Calculated properties

- (0001) surface of ruthenium with every fcc hollow occupied by one hydrogen atom, F atom (in C4HF6; bonded to C; F-C 1.34 Å; one of 4 alike) of reacted hexafluorobutadiene (turned into C4HF6 (with H from the slab, on Ru)), surface coverage 0.99 nm⁻²: r2SCAN ΔSCF on r2SCAN+rVV10 geometries (remark: not checked against measurements; other products may be lower) F 1s binding energy shift relative to F bonded to C in gas-phase C4F6 (1.31 Å from its heavy neighbor), with the adsorbate-free surface's work function added -2.76 eV, initial-state part of the F 1s shift (relative to F bonded to C in gaseous C4F6, 1.31 Å from its heavy neighbour, after adding the adsorbate-free surface's work function) -1.10 eV, final-state (screening) part of the F 1s shift (relative to F bonded to C in gaseous C4F6, 1.31 Å from its heavy neighbour, after adding the adsorbate-free surface's work function) -1.66 eV
- monoclinic ZrO2 (P21/c), La on Zr's site next to interstitial H, charge -2, C1 symmetry, local vibrational mode: the highest of 3: PBEsol at r2SCAN's lattice harmonic vibrational frequency (72-site supercell, single k-point) 1200 1/cm
- α-cristobalite SiO2(101) with 4.9 single silanols per nm², reaction O-Si(SiCl3)Cl2* + H → O-Si(SiCl3)Cl* + HCl (ligand's removal by a hydrogen atom; following O-H* + Si2Cl6 → O-Si(SiCl3)Cl2* + HCl; the grafted Si is bonded to one O of the surface; SiCl3 = trichlorosilyl), 1.63 nm² cell: r2SCAN+rVV10 (remark: not checked against measurements) E_ads before reaction (negative = bound) -0.04 eV, energy of the separated products relative to the separated reactants 0.23 eV, reaction energy from separated reactants to adsorbed products, before desorption -0.13 eV, desorption energy of the volatile product 0.36 eV
- free-standing (010) slab of monoclinic (P21/c) HfO2 with 6 cation layers, HF adsorbed on both faces, 1 per 26 Å² on each: PBEsol on r2SCAN+rVV10 geometries (remark: not checked against measurements) surface energy per unit area (mean of both faces, relative to the crystal and free HF at 0 K) 0.34 J/m^2, excess energy over the bulk monoclinic (P21/c) polymorph and free HF molecules at 0 K 94.6 meV per cation, mean HF uptake energy per molecule, relative to the adsorbate-free film (negative if downhill) -1.863 eV
- (100) silicon with a 2×1 dimer reconstruction and every dimer atom singly F-terminated, etch step (*Si)2(*SiF)Si• + FNO(g) → (*Si)2(*SiF)SiF + NO(g) (the dangling bond taking F from FNO), periodic slab with a lateral area of 1.18 nm²: HSE06-D3(BJ)//r2SCAN+rVV10 with a ωB97M-V cluster correction (remark: r2SCAN+rVV10 missed its lab check on barriers; no saddle was found; other bonds change too; semilocal DFT tends to lower or remove radicals' barriers) ΔE_overall (maximum of later-state minus earlier-state energy, incl. desorption) 0.94 eV
- clean W(110), one impact of a neutral 25 eV Cl atom, 0° off normal, aimed 0.1 Å from the uppermost W, initial line of flight 0.10 Å from top W and 1.48 Å from W at depth 2.1 Å, T_sub = 0 K, depth w.r.t. the uppermost host atom (+ below, − above): r2SCAN molecular dynamics (remark: one trajectory, not a mean) nearest-neighbor distance dNN of the projectile at 0.7 fs 3.56 Å, nearest-neighbor distance dNN of the projectile at 5.9 fs 2.93 Å, nearest-neighbor distance dNN of the projectile at 11 fs 2.30 Å, nearest-neighbor distance dNN of the projectile at 16.3 fs 1.67 Å, nearest-neighbor distance dNN of the projectile at 20.4 fs 1.42 Å, nearest-neighbor distance dNN of the projectile at 27.4 fs 1.98 Å
- gaseous Rh(PF3), name: (trifluorophosphine)rhodium: PBE0-D3(BJ)//ωB97X-D3(BJ) (remark: not checked against measurements) IE_v 8.07 eV, adiabatic ionization energy 7.72 eV, VEA 1.00 eV, adiabatic electron affinity EA_ad 1.28 eV, VDE (anion) 1.60 eV
- hafnium disilicide (Cmcm, no. 63): r2SCAN (remark: not checked against measurements) E_f(Schottky) per formula unit, defects at infinite separation 1.89 eV, formation energy of a well-separated antisite pair 5.14 eV, EFP(Hf) for a non-interacting vacancy and interstitial 7.00 eV, EFP(Si) for a non-interacting vacancy and interstitial 4.17 eV
- beta-silicon nitride (P63/m, no. 176), substitutional Mn impurity at the Si site (MnSi), total magnetization (μB): 3 for q = 0, 4 for q = -1: r2SCAN (remark: such barriers missed their lab check, and real ones can be far lower) Eb (Marcus), hole capture, q = -1 0.14 eV
- oxygen interstitial near the heterointerface of an amorphous Al2O3 film on amorphous InGa3Zn2O8, 6.4 Å into the amorphous InGa3Zn2O8 from interface 2, bonded to 1 O at charge +2, bonded to 1 Ga + 2 In + 1 Zn at charge -2: TASK (remark: one site in one model; the glass itself may hold the carrier; the defect moves or rebonds away from this site; the same calculation in HSE06 missed its lab check) thermodynamic transition level ε(+1/0) relative to the valence band maximum of amorphous InGa3Zn2O8 0.28 eV, thermodynamic transition level ε(0/-2) relative to the valence band maximum of amorphous InGa3Zn2O8 0.54 eV
- the reaction CHCHCHCHCC* → CCHCHCHCC* + H* on Cu(111): rev-vdW-DF2 (remark: this method missed its lab check) activation energy from the adsorbed reactant 0.83 eV
- IrAl (Pm-3m, no. 221), substitutional Ni on the Al sublattice at an anti-phase boundary on (110), displacement vector 1/2[1-11], after lateral displacement from the ideal structure: r2SCAN magnetic moment of Ni at the site nearest the fault plane 0.92 μ_B, local magnetic moment on Ni in the bulk-like region away from the fault 0.83 μ_B